Calculated properties

With r²SCAN, we obtain for V_O defect in amorphous InGaZnO4 generated with a cooling rate of 3 K/ps (S4 (168-atom structural model)) (remark: a learned potential made the glass; not checked against measurements) a long-range migration barrier from the lowest-energy site, charge state +2 of 2.24 eV.